DFT results

Calculations on gallium-site manganese adjacent to nitrogen-site oxygen in wurtzite GaN (charge +1, spin 2, about Cs symmetry, nucleus: Ga with 4 N at 1.94 to 1.98 Å, 3.24 Å from the atom with the most spin) with DD-PBE0 on HSE06 geometries yield a C_Q(⁶⁹Ga) of 8.68 MHz and a spin-up minus spin-down electron count in the atom's Voronoi cell of 0.007 electrons.
Calculations on oxygen-site carbon adjacent to gallium-site magnesium in beta-Ga₂O₃ (C2/m, monoclinic) (charge 0, spin 1/2, on the O site with 3 Ga at a mean 1.91 Å and the Ga site with 6 O at a mean 2.00 Å, about C1 symmetry, nucleus: Ga with 6 O at 1.89 to 2.09 Å, 4.47 Å from the atom with the most spin) with HSE06 yield a C_Q(⁶⁹Ga) of -11.2 MHz, an asymmetry of the EFG tensor of 0.78, a spin-up minus spin-down electron count in the atom's Voronoi cell of 0.002 electrons, a N_s↑ − N_s↓ in the atom's PAW sphere of 0.001 electrons, a p contribution to the site's PAW-sphere spin magnetisation of 0.001 electrons and a d-orbital spin population in the atom's PAW sphere of 0.001 electrons.